{"compound": "non-crystalline In–Ga–Zn oxide with [In]:[Ga]:[Zn] = 1:1:2", "system": "Ga atom (bonded to 4 O at 1.82 to 1.91 Å), defect-free, quenched sample 5", "method": "r2SCAN with semicore states", "remark": "such values missed their lab check; a learned potential made the glass", "gallium-71 quadrupolar coupling C_Q [MHz]": 18.4}
{"compound": "InGaZnO4 (amorphous, low density, 5.53 g/cm³)", "system": "Ga atom (bonded to 4 O; 3.88 Å from the defect) at an O vacancy (charge +2; the missing O was bonded to 1 In and 2 Ga; nearest metals In at 2.1 Å, Ga at 2.6 Å, Ga at 2.6 Å, In at 3.3 Å and Zn at 3.4 Å)", "method": "r2SCAN", "remark": "such values missed their lab check; a learned potential made the glass", "gallium-71 quadrupolar coupling C_Q [MHz]": 14.6, "electric-field-gradient (EFG) asymmetry η": 0.59}
{"compound": "amorphous In-Ga-Zn oxide (In:Ga:Zn = 2:3:1)", "system": "Ga atom (bonded to 5 O at 1.90 to 1.97 Å), defect-free, quenched sample 1", "method": "r2SCAN", "remark": "such values missed their lab check; a learned potential made the glass", "gallium-71 quadrupolar coupling C_Q [MHz]": -13.6, "electric-field-gradient (EFG) asymmetry η": 0.76}
{"compound": "non-crystalline In–Ga–Zn oxide with [In]:[Ga]:[Zn] = 2:1:2", "system": "Ga atom (bonded to 4 O; 3.35 Å from the defect) at interstitial H (charge -1; as H on metal; nearest metals Zn at 1.6 Å, Zn at 1.7 Å, Ga at 2.8 Å, Zn at 3.3 Å and Ga at 3.3 Å)", "method": "r2SCAN", "remark": "such values missed their lab check; a learned potential made the glass; usually not the lowest form at this charge; the sign means little, as η is near 1", "gallium-71 quadrupolar coupling C_Q [MHz]": -12.1, "electric-field-gradient (EFG) asymmetry η": 0.99}
{"compound": "amorphous oxide of In and Ga in the atomic ratio 2:1", "system": "Ga atom (bonded to 5 O; to 6 O without the defect; 2.13 Å from the defect) at an O vacancy (charge +2; the missing O was bonded to 1 In and 2 Ga; nearest metals Ga at 2.1 Å, In at 2.4 Å, Ga at 2.6 Å, In at 3.3 Å and In at 3.3 Å)", "method": "HSE06 on r2SCAN geometries", "remark": "such values missed their lab check; a learned potential made the glass", "gallium-71 quadrupolar coupling C_Q [MHz]": -17.8}
{"compound": "Ga2O3 in the amorphous phase", "system": "Ga atom (bonded to 4 O at 1.80 to 1.88 Å), defect-free, quenched sample 1", "method": "LAK on r2SCAN geometries", "remark": "such values missed their lab check; a learned potential made the glass", "gallium-71 quadrupolar coupling C_Q [MHz]": 16.2}
{"compound": "amorphous In-Ga-Zn oxide (In:Ga:Zn = 1:3:6)", "system": "Ga atom (bonded to 4 O; 3.64 Å from the defect) at an O vacancy holding one H (charge -1; as H on metal; the missing O was bonded to 1 Ga and 3 Zn; nearest metals Ga at 1.7 Å, Zn at 2.0 Å, Zn at 2.7 Å, Zn at 3.1 Å and Zn at 3.2 Å)", "method": "HSE06 on r2SCAN geometries", "remark": "such values missed their lab check; a learned potential made the glass; it may ionize in a larger cell; metals trap two of the electrons, and in HSE06 such forms are almost never as stable as charge +1", "gallium-71 quadrupolar coupling C_Q [MHz]": -13.9}
{"compound": "non-crystalline In–Ga–Zn oxide with [In]:[Ga]:[Zn] = 2:2:1", "system": "Ga atom (bonded to 4 O at 1.79 to 1.92 Å), defect-free, quenched sample 2", "method": "r2SCAN with semicore states", "remark": "such values missed their lab check; a learned potential made the glass", "gallium-71 quadrupolar coupling C_Q [MHz]": -24.4}
{"compound": "non-crystalline In–Ga–Zn oxide with [In]:[Ga]:[Zn] = 1:3:2", "system": "Ga atom (with a share of the trapped electrons; neighbours O at 1.88, 1.90 and 1.98 Å; nearest metal Ga at 2.57 Å; 1.41 Å from the defect) at an O vacancy (charge 0; the missing O was bonded to 3 Ga; nearest metals Ga at 1.4 Å, Ga at 1.7 Å, Ga at 1.9 Å, Zn at 3.5 Å and Zn at 3.5 Å)", "method": "r2SCAN", "remark": "such values missed their lab check; a learned potential made the glass", "gallium-71 quadrupolar coupling C_Q [MHz]": 23.4, "electric-field-gradient (EFG) asymmetry η": 0.44}
{"compound": "non-crystalline In–Ga–Zn oxide with [In]:[Ga]:[Zn] = 1:4:1", "system": "Ga atom (bonded to 4 O; 3.34 Å from the defect) at an O vacancy holding one H (charge +1; as H on metal; the missing O was bonded to 1 In and 2 Ga; nearest metals Ga at 1.9 Å, In at 2.5 Å, Ga at 2.9 Å, Ga at 2.9 Å and Ga at 3.3 Å)", "method": "LAK on r2SCAN geometries", "remark": "such values missed their lab check; a learned potential made the glass", "gallium-71 quadrupolar coupling C_Q [MHz]": 16.0}
{"compound": "amorphous oxide of In and Ga in the atomic ratio 1:1", "system": "Ga atom (bonded to 4 O at 1.84 to 1.89 Å) (the higher in coupling of 2 such), defect-free, quenched sample 4", "method": "r2SCAN", "remark": "such values missed their lab check; a learned potential made the glass", "gallium-71 quadrupolar coupling C_Q [MHz]": 14.2, "electric-field-gradient (EFG) asymmetry η": 0.77}
{"compound": "non-crystalline In–Ga–Zn oxide with [In]:[Ga]:[Zn] = 3:1:2", "system": "Ga atom (bonded to 4 O; 3.19 Å from the defect) at an O vacancy (charge +2; the missing O was bonded to 2 In and 1 Zn; nearest metals Zn at 2.0 Å, In at 2.3 Å, In at 2.6 Å, Ga at 3.2 Å and Zn at 3.3 Å)", "method": "LAK on r2SCAN geometries", "remark": "such values missed their lab check; a learned potential made the glass", "gallium-71 quadrupolar coupling C_Q [MHz]": 8.9}